Simulation summary

At the GGA-PBEsol level, a neutral Ge self-interstitial in tetragonal BaMg$_4$Ge$_2$Si (P4/mmm) (32-atom cell, from the pure elements) shows a formation energy of 0.88 eV.